Computed values

compound	symmetry	case	theory	result
Ba2 O1 P2 Sr2	No. 139	+2% biaxial strain in the (001) plane	SevenNet-0+D3(BJ) (machine-learned potential)	strain-induced change in total energy 6.914 meV atom⁻¹; ⟨σ∥⟩ (tension positive) 1.980 GPa
ordered LiNbSe1.5S0.5	No. 156	+1.5% uniaxial strain along [11-20]	r²SCAN	strain-induced change in total energy 1.834 meV atom⁻¹; uniaxial stress σ (positive in tension) 2.192 GPa